* NiPt2La3Mg3 (P-62m): OFR2 DOS near EF (about ±0.2 eV) 0.791 states/eV per atom
* MnPt7 (I4/mmm), +1% uniaxial strain along [110]: GGA-PBEsol DOS near EF (about ±0.2 eV) 1.139 states/eV per atom, spin polarisation of the electronic states near the Fermi level 23.20 %, largest local spin magnetic moment μ_spin 3.641 Bohr magnetons, ΔE vs. the undeformed cell 1.110 meV/atom, uniaxial stress σ (positive in tension) 2.438 GPa
* AlMn3Ta2 (Cmmm): SCAN+rVV10 DOS near EF (about ±0.2 eV) 0.461 states/eV per atom, spin polarisation of the electronic states near the Fermi level -81.29 %, largest local spin magnetic moment μ_spin 1.037 Bohr magnetons
* In2NiIrMg4 (P-6m2): r²SCAN DOS near EF (about ±0.2 eV) 0.531 states/eV per atom, VRH shear modulus G 31.23 GPa, Hill-averaged Young's modulus 83.16 GPa, c11 149.3 GPa, c12 93.21 GPa, c13 38.82 GPa
* CuNi2S6 (C2/m): r2SCAN+D3(BJ) DOS near EF (about ±0.2 eV) 0.546 states/eV per atom
* NiCo2Si2 (R3m): GGA-PBEsol DOS near EF (about ±0.2 eV) 0.479 states/eV per atom
* Ir3MnSc2 (P-3m1): GGA-PBEsol DOS near EF (about ±0.2 eV) 0.405 states/eV per atom, spin polarisation of the electronic states near the Fermi level 61.94 %, largest local spin magnetic moment μ_spin 3.620 Bohr magnetons
* ZrTb3P4 (Cmmm): GGA-PBEsol DOS near EF (about ±0.2 eV) 3.075 states/eV per atom, spin polarisation of the electronic states near the Fermi level -93.86 %, largest local spin magnetic moment μ_spin 5.919 Bohr magnetons
* AgCo (R-3m), P = 8 GPa: GGA-PBEsol DOS near EF (about ±0.2 eV) 1.123 states/eV per atom, average band velocity magnitude at EF 3.218 10⁵ m/s, spin polarisation of the electronic states near the Fermi level -74.21 %, largest local spin magnetic moment μ_spin 1.691 Bohr magnetons, orbital magnetic moment of the most magnetic element 0.085 Bohr magnetons
* CdIr3V2 (P4/mmm): GGA-PBEsol DOS near EF (about ±0.2 eV) 0.946 states/eV per atom
* Zn2AgLa (Fm-3m): GGA-PBEsol DOS near EF (about ±0.2 eV) 0.405 states/eV per atom, average band velocity magnitude at EF 4.842 10⁵ m/s, VRH shear modulus G 18.23 GPa, Hill-averaged Young's modulus 50.55 GPa, c11 100.5 GPa, c12 61.04 GPa
* RhGe (Pnma), +1.5% shear strain between [010] and [001]: GGA-PBEsol DOS near EF (about ±0.2 eV) 0.451 states/eV per atom, ΔE vs. the undeformed cell 0.861 meV/atom, shear component of the stress tensor 1.235 GPa